Simulation summary

PET-OMat-S (machine-learned potential) predicts that ordered Cd₀.₅Zn₀.₅Se (P3m1) has an enthalpy of formation of -0.6 eV atom⁻¹.